First-principles data

Li$_{3}$Tl [Fm$\bar{3}$m], under biaxial strain of +1% in the (111) plane, other dimensions fixed / PBEsol+SOC / DOS near E$_{F}$ (about ±0.2 eV) 0.398 states/eV per atom / mean Fermi velocity ⟨v$_{F}$⟩ 7.834 10⁵ m/s
cubic BAs, shear strain of +3.38% between the [110] and [001] directions / r2SCAN0 / theoretical bandgap energy 2.45 eV; vs experimental value: unstrained BAs (zincblende, F-43m): band gap = 1.82 eV
LaCu$_{4}$In [F$\bar{4}$3m], -2% (001) biaxial strain / r2SCAN+D3(BJ) / strain energy E$_{s}$ 5.934 meV/atom / average in-plane stress (tensile positive) -2.958 GPa
Ti$_{2}$CoAl$_{8}$ [P4/mmm], lattice parameters set to Zr$_{2}$CoAl$_{8}$ values / GGA-PBEsol / DOS near E$_{F}$ (about ±0.4 eV) 0.509 states/eV per atom
Mg$_{3}$ZnGe$_{2}$O$_{8}$ [Cm] / GGA-PBEsol (remark: doubtful) / hole effective mass (harmonic mean over directions) 2.141 m_e
Ba$_{2}$Bi$_{2}$O$_{5}$ [P2$_{1}$/c] / r²SCAN / theoretical smallest direct gap 2.417 eV
Al$_{2}$CS [P$\bar{4}$m2] / r²SCAN / hole effective mass (harmonic mean over directions) 0.489 m_e
YZrCu$_{2}$Ge$_{2}$ [P$\bar{6}$m2] / r²SCAN / mean atomic volume 17.8 Å^3/atom
LaYO$_{3}$ [P$\bar{3}$m1], uniaxial strain ∥ [0001]: -1% / r²SCAN / mean atomic volume 14.9 Å^3/atom
Hf$_{3}$Te$_{2}$ [I4/mmm], under biaxial strain of +1.5% in the (001) plane, other dimensions fixed / rVV10 / DOS near E$_{F}$ (about ±0.2 eV) 0.602 states/eV per atom / average in-plane stress (tensile positive) 2.990 GPa
ScIn$_{2}$N$_{3}$ [P3m1], -2% (0001) biaxial strain / r²SCAN / unit cell dimension a 3.447 Å / cell parameter along the c axis 8.668 Å / density 5.894 g/cm3 / mean distance to the closest neighbouring atom 2.118 Å / minimum distance from In to its nearest neighbors 2.141 Å / maximum first-shell In–neighbour separation r$_{max}$ 2.171 Å
MnFeNiGa [F-43m] / HSE (remark: doubtful; without LO-TO splitting) / highest phonon wavenumber at q = 0 (without LO–TO splitting) 289 cm^-1